Calculated properties

D019 SnTi₃(0001) slab (space group P6₃/mmc), 4.8 Å slab by PET-OMat-S (machine-learned potential) → E_surf 1.33 J/m²
Ga₄PtRhLi₂(101̄0) slab (space group R3̄m), 3.8 Å slab by AM05 (remark: doubtful: it includes the strain energy of another functional's geometry) → E_surf 1.19 J/m²
hexagonal GeSb2Te4 (space group R-3m), (10-11) surface, 3.7 Å film by PET-MAD-S 1.6 (machine-learned potential) → E_surf 0.35 J/m²
Hf₂LaKO₆(100) slab (space group Imm2), 8.8 Å slab by PBE (remark: doubtful: the cells may differ in a second way, such as a distortion that only some of them made, so their differences needn't come from the stated change) → E_surf 1.10 J/m²
trigonal Te (space group P3121), (0001) surface, 15.9 Å film by PBE → E_surf 0.36 J/m²
rock-salt NbC(001) slab (space group Fm3̄m), 4.4 Å slab by r2SCAN → E_surf 1.64 J/m² [expt.: NbC (Fm-3m): mean surface energy = 2.35 J/m²]
anosovite-type Ta₃N₅(001) slab, 15.5 Å slab by PW91 (remark: doubtful: it includes the strain energy of another functional's geometry) → E_surf 1.70 J/m²
hexagonal MoP(112̄0) slab, 8.0 Å slab by PET-OMat-S (machine-learned potential) → E_surf 2.30 J/m²
AgCuIn2S4 (space group I-4), (100) surface, 8.4 Å film by PBE+D3(BJ) (remark: doubtful: it includes the strain energy of another functional's geometry) → E_surf 1.05 J/m²
Cs₂GeCl₆(111) slab (space group Fm3̄m), 17.1 Å slab by LAK (remark: doubtful: it includes the strain energy of another functional's geometry) → E_surf 0.10 J/m²
AuScGe(112̄0) slab (space group P6₃mc), 6.5 Å slab by PBE → E_surf 1.26 J/m²
face-centered cubic Cu(111) slab, 16.8 Å slab by revPBE (remark: doubtful: it includes the strain energy of another functional's geometry) → E_surf 1.14 J/m² [expt.: Cu (fcc, Fm-3m): mean surface energy = 1.7 J/m²]
ordered Zn₀.₅Cd₀.₅O(110) slab (space group P4/mmm), 11.5 Å slab by r2SCAN → E_surf 0.58 J/m²
SnPbSe₂(112̄0) slab (space group R3̄m), 8.7 Å slab by PBE → E_surf 0.20 J/m²
CrCuSe₂(112̄0) slab (space group R3m), 5.5 Å slab by PBEsol → E_surf 0.60 J/m²
ordered Zr₀.₅Ti₀.₅Si(100) slab (space group Pmn2₁), 7.4 Å slab by r²SCAN+SOC (remark: doubtful: it includes the strain energy of another functional's geometry) → E_surf 1.92 J/m²
body-centered cubic Mo(110) slab, 11.2 Å slab by PW91 (remark: doubtful: it includes the strain energy of another functional's geometry) → E_surf 2.82 J/m² [expt.: Mo (Im-3m): mean surface energy = 1.96 J/m² (solid at melting point)]
KMgAs (space group P63mc), (11-20) surface, 6.7 Å film by PBEsol → E_surf 0.46 J/m²
Pd(111) slab (space group Fm3̄m), 15.9 Å slab by r2SCAN → E_surf 1.48 J/m² [expt.: Pd (fcc, Fm-3m): mean surface energy = 2.1 J/m²]
MnP-type PdSi(100) slab, 5.6 Å slab by PET-OMAD-S (machine-learned potential) → E_surf 1.66 J/m²
SrLi4CTe (space group R3m), (11-20) surface, 8.5 Å film by PBEsol (remark: doubtful: it includes the strain energy of another functional's geometry) → E_surf 0.26 J/m²
BaCu (space group P63/mmc), (10-10) surface, 3.9 Å film by PBE+D3(BJ) (remark: doubtful: it includes the strain energy of another functional's geometry) → E_surf 0.72 J/m²
ordered Al₂P₀.₅Sb₀.₅Bi(112̄0) slab (space group P3m1), 6.5 Å slab by r2SCAN (remark: doubtful: it includes the strain energy of another functional's geometry) → E_surf 0.47 J/m²
lacunar spinel GaMo₄S₈(001) slab (space group F4̄3m), 4.8 Å slab by LDA (remark: doubtful: it includes the strain energy of another functional's geometry) → E_surf 0.78 J/m²